{"compound": "gas-phase dissociative ionization e⁻ + Si(NMe2)3 → Si(NMe2)2 + NMe2⁺ (rearranged) + 2 e⁻", "method": "r2SCAN-D4//ωB97X-D3(BJ)", "remark": "not checked against measurements", "thermochemical threshold at 0 K [eV]": 8.02}
{"compound": "HfO2 (amorphous, 6.7 surface OH per nm²)", "system": "I atom (bonded to Ti, and to Hf of the surface) of intact adsorbed TiI4, θ = 0.84 nm⁻²", "method": "PBEsol ΔSCF on r2SCAN+rVV10 geometries", "remark": "not checked against measurements; one small patch, and a learned potential made the glass", "core-level I 3d5/2 binding-energy shift (relative to I bonded to Ti in gaseous titanium tetraiodide) [eV]": -2.69}
{"compound": "BN", "space_group": "F-43m", "system": "interstitial Au", "method": "r2SCAN with HSE06 band edges", "remark": "a lower state may be missing; not converged with the cell's size; spin-orbit coupling matters here, and is left out; less sure for a partly filled d or f shell; an unsure finite-size correction; the host's gap may be too narrow; the guest may have taken a host atom's site", "E(+1/+2) - E_VBM [eV]": 1.18, "E_CBM - E(+1/+2) [eV]": 4.61}
{"compound": "SiMe3Cl adsorbed on bare Ge(111), with adatoms and rest atoms (2×2)", "system": "not dissociated, surface concentration 0.60E14 cm-2", "method": "HSE06-D3//r2SCAN+rVV10", "remark": "the same calculation in r2SCAN+rVV10 missed its lab check", "energy of adsorption, negative when adsorption is favorable [eV]": -0.60}
{"compound": "Al(CH3)2Cl adsorbate on the Al termination of Al3Ta(110) with an existing N(CH3)2 adlayer (3.6 N(CH3)2 nm⁻²)", "system": "slab cell with a surface area of 1.4 nm²", "method": "rev-vdW-DF2", "shortest Al-Al bond length at the adsorbate/surface interface [Å]": 2.67, "closest Al(ads)–Ta(surf) contact [Å]": 2.80, "closest C(ads)–Al(surf) contact [Å]": 2.24, "closest Cl(ads)–Al(surf) contact [Å]": 2.41, "largest Al-C bond length inside the adsorbate [Å]": 2.24, "d(Al–Cl) in the adsorbate [Å]": 2.47}
{"compound": "bulk crystalline Cu2O", "space_group": "Pn-3m", "system": "etch reaction 1/2 Cu2O(s) + HCl(g) + TMEDA(g) → CuCl(TMEDA)(g) + 0.5 H2O(g) (TMEDA = tetramethylethylenediamine)", "method": "RPBE//r2SCAN+rVV10", "remark": "only r2SCAN+rVV10 has a lab check's verdict", "energy change of the overall reaction per etched atom [eV]": -0.62}
{"compound": "rearranged form of fluorinated α-Al2O3(1-102), with terminal F and bridging F, after replacing 2.5 O per nm² by 2 F each", "system": "reaction O(surface) + 2 HF(g) → 2 F(surface) + H2O(g), 1.22 nm² slab cell", "method": "RPBE//r2SCAN+rVV10", "remark": "not checked against measurements; a rebuilt layer, which a real surface needn't reach", "cumulative average reaction energy up to this coverage, starting from zero [eV]": -1.30, "coverage-averaged reaction energy, 1.6 nm⁻² → this coverage [eV]": -1.23}
{"compound": "aluminum nitride", "system": "Na incorporated on the Al sublattice, charge +1, spin 3/2, about C3v symmetry, nucleus: N with 3 Al at 1.88 to 1.91 Å and 1 Na at 2.19 Å, with the most spin, mean of 3 alike", "method": "r2SCAN on HSE06 geometries", "¹⁴N quadrupole coupling constant e²qQ/h [MHz]": 4.71, "site spin magnetisation (Voronoi-cell integration) [electrons]": 0.679}
{"compound": "non-crystalline In–Ga–Zn oxide with [In]:[Ga]:[Zn] = 2:2:1", "system": "O atom (neighbours Ga at 1.82 Å (which has 4 O), Ga at 2.06 Å (5 O), Zn at 2.06 Å (4 O), In at 2.25 Å (6 O)), pristine structure from quench run 7, 1 eV line broadening, absolute energy scale set by the measured peak of ZnO", "method": "r2SCAN with a full core hole", "remark": "such values missed their lab check; a learned potential made the glass", "O K-edge absorption onset at a cross section of 0.25 Mb [eV]": 532.23, "spectral centroid E_c of the oxygen K-edge absorption in the range 528 to 548 eV [eV]": 538.95, "position of the 1st of 4 absorption peaks at the O K edge [eV]": 534.7, "energy of the 2nd of 4 peaks in the O K-edge XANES [eV]": 538.8, "O K-edge XANES peak position (peak 3 of 4) [eV]": 541.6, "O K-edge XAS peak position (4th of 4 peaks) [eV]": 545.7}
{"compound": "h-La2O3(0001), bare", "system": "etch step SF4(g) → F (on 3 La) + SF3 (on 2 La and 1 O), with the surface's La-O formed (SF4 breaking its S-F bond), A_cell = 1.20 nm²", "method": "r2SCAN+rVV10", "remark": "not checked against measurements; the adsorbed state is a chemically bound adduct; the path starts from an adduct", "reactant adsorption energy (negative if bound) [eV]": -1.50}
{"compound": "amorphous Ti60Al15C25", "system": "melt-quenched, atoms at rest", "method": "r2SCAN + Kubo-Greenwood on PBEsol geometries", "remark": "this method missed its lab check on glasses; some light atoms bonded to each other; a learned potential made the glass", "residual electrical resistivity ρ_res [uOhm cm]": 219}
{"compound": "bulk crystalline AlF3", "space_group": "R-3c", "system": "etch reaction AlF3(s) + 2 Htfac(g) → AlF(tfac)2(g) + 2 HF(g) (tfac = trifluoroacetylacetonate)", "method": "HSE06-D3(BJ)//r2SCAN+rVV10", "remark": "only r2SCAN+rVV10 has a lab check's verdict", "energy change of the overall reaction per etched atom [eV]": 2.07}
{"compound": "reaction in which H2O2 in water oxidizes the silicon–germanium bond of the SiGe model cluster SiH2(GeH3)-GeH3", "system": "1 extra explicit H2O, 1 M etchant, one-step oxidation", "method": "ωB97M-V/SMD//B3LYP-D4", "remark": "this method missed its lab check; ωB97M-V's barriers for Ge and SiGe are far above those from measured etch rates", "gas-phase electronic energy component of the Gibbs free energy of activation at 25 °C [kJ/mol]": 129.6, "implicit-solvent correction to the activation free energy at 25 °C [kJ/mol]": -37.2, "zero-point vibrational energy (ZPVE) contribution to the Gibbs energy of activation at 25 °C [kJ/mol]": 2.0, "thermal correction to ΔH‡ at 25 °C (ZPE not included) [kJ/mol]": -0.6, "−TΔS‡ at 25 °C [kJ/mol]": 46.0}
{"compound": "amorphous In2O3", "system": "O atom (bonded to 4 In at 2.07 to 2.49 Å), sample 5, generated by quenching, no defect introduced", "method": "LAK on r2SCAN geometries", "remark": "such values missed their lab check; a learned potential made the glass", "oxygen-17 quadrupolar coupling C_Q [MHz]": -1.22}
{"compound": "polar orthorhombic (Pca21) HfO2 with Mg on 6.25% of the cation sites and compensating vacancies on 3.12% of the O sites", "system": "(111) film at -2% biaxial strain, one quasi-random Hf30Mg2O62 cell, uniform polarization reversal through the tetragonal structure", "method": "DFT (r2SCAN)", "remark": "not checked against measurements; the tetragonal structure is distorted", "polarisation switching barrier [meV per formula unit]": 40.3, "relative energy of the reversed state (initial state = 0, dopants not redistributed) [meV per formula unit]": 12.2, "spontaneous polarisation along c, taken as half the switched charge [μC cm⁻²]": 47.0}
{"compound": "AlSc", "space_group": "Pm-3m, No. 221", "system": "free-standing [111] nanowire (d = 0.58 nm), 8 atoms per unit cell, composition Al4Sc4", "method": "DFT (r2SCAN)", "remark": "partly reconstructed from the ideal cut; magnetic here, unlike the bulk, perhaps spuriously", "maximum atomic magnetic moment [Bohr magnetons]": 0.61, "minimum local magnetic moment (negative if antiparallel to the largest) [Bohr magnetons]": -0.01, "sum of local magnetic moments per 8-atom cell [Bohr magnetons]": 1.88}
{"compound": "gaseous WO2H(OiPr)", "system": "name: hydrido(isopropoxo)dioxotungsten", "method": "G0W0@ωB97X-D3(BJ)//ωB97X-D3(BJ)", "remark": "not checked against measurements", "IE of occupied level 1, numbered from the top with degenerate levels merged [eV]": 11.2, "IE of occupied level 2, numbered from the top with degenerate levels merged [eV]": 11.5, "IE of occupied level 3, numbered from the top with degenerate levels merged [eV]": 11.7, "IE of occupied level 4, numbered from the top with degenerate levels merged [eV]": 12.2, "IE of occupied level 5, numbered from the top with degenerate levels merged [eV]": 12.9, "IE of occupied level 6, numbered from the top with degenerate levels merged [eV]": 13.3}
{"compound": "MgAl2O4 spinel", "space_group": "Fd-3m", "system": "Rh on Mg's site", "method": "hybrid DFT (HSE06)", "remark": "less sure for a partly filled d or f shell; the host's gap may be too narrow", "E(+2/+3) - E_VBM [eV]": 0.60, "E_CBM - E(+2/+3) [eV]": 6.59, "E(+1/+2) - E_VBM [eV]": 1.34, "E_CBM - E(+1/+2) [eV]": 5.84, "E(0/+1) - E_VBM [eV]": 2.20, "E_CBM - E(0/+1) [eV]": 4.99}
{"compound": "uncovered (111) face of platinum", "system": "Cl atom (bonded to Hf) of intact adsorbed HfCl4, θ = 0.94 nm⁻²", "method": "r2SCAN+rVV10", "Cl–Hf bond length [Å]": 2.33, "vertical offset Δz from the highest non-H atom of the pre-adsorption surface [Å]": 4.1}
{"compound": "gaseous SiMeI2", "system": "name: diiodo(methyl)silicon", "method": "binary-encounter-Bethe (BEB) theory on G0W0 levels//ωB97X-D3(BJ)", "remark": "not checked against measurements", "10 eV total electron ionisation (EI) cross-section [Å²]": 0.377, "12 eV total electron ionisation (EI) cross-section [Å²]": 2.12, "15 eV total electron ionisation (EI) cross-section [Å²]": 5.28, "20 eV total electron ionisation (EI) cross-section [Å²]": 9.83, "30 eV total electron ionisation (EI) cross-section [Å²]": 15.1, "50 eV total electron ionisation (EI) cross-section [Å²]": 17.9}
{"compound": "α-cristobalite SiO2(101) surface with 4.9 single silanol groups per nm²", "system": "band of the symmetric C-H stretch of CH3 bonded to O (3 modes per cell) at the reacting site after the step Hf-O-H* + Ti(OMe)4 → Hf-O-Ti(OMe)3* + MeOH (earlier: HfCl4 binds at O-H and loses Cl as HCl, then H2O replaces the grafted group's Cl with OH, releasing HCl (three times)), 1.6 nm² per periodic cell", "method": "r2SCAN+rVV10", "remark": "such values missed their lab check in r2SCAN+rVV10; the product may have lower forms", "harmonic band position averaged over modes with intensities as weights [cm⁻¹]": 2992, "anharmonic frequency (Morse estimate) [cm⁻¹]": 2860, "harmonic wavenumber after deuteration (H → D) [cm⁻¹]": 2141}
{"compound": "4H-SiC(000-1), with one H on each top C atom, after adsorbing 12.2 H per nm²", "system": "0.98 nm² cell", "method": "HSE06//r2SCAN+rVV10", "remark": "a rebuilt layer, which a real surface needn't reach; on the hexagonally stacked one of this polytype's two terraces; r2SCAN+rVV10 missed its lab check on level shifts", "energy of the highest occupied electronic state in the slab's upper half, with the vacuum level at zero [eV]": -5.18, "local LUMO energy in the slab's upper half (vacuum level as zero) [eV]": -1.68}
{"compound": "bare wurtzite ZnO(10-10)", "system": "ordered monolayer of the phosphonic acid C6H7O3P (R-PO(OH)2 → RPO3H* + H*, R = phenyl, H* on a surface anion), 2.39 molecules per nm², 2 per cell", "method": "r2SCAN+rVV10 on rev-vdW-DF2 geometries", "remark": "not checked against measurements; protons moved, so the layer isn't quite the equation's product", "reaction energy per molecule relative to the uncoated surface and gas-phase molecules (negative = favorable) [eV]": -3.86}
{"compound": "bare NiAl(110)", "system": "ordered monolayer of the thiol C8H18S (R-SH → RS* + ½ H2, R = octyl), 3.46 molecules per nm², 2 per cell", "method": "rev-vdW-DF2", "remark": "this kind of calculation missed its lab check; such tilts were far too large", "average inclination of the tails to the substrate normal [degrees]": 56.5}